| compound | symmetry | method | minimum pair distance r_min around Ga sites [Å] |
|---|---|---|---|
| β-gallia | C2/m, No. 12 | r2SCAN | 1.840 |